We ran DFT (r2SCAN) on In6Pd6La (Immm) and found that its spectral width of the hyperbolic regime is 0.00 eV and its mean imaginary part of the interband dielectric function from 800 to 2500 nm is 42.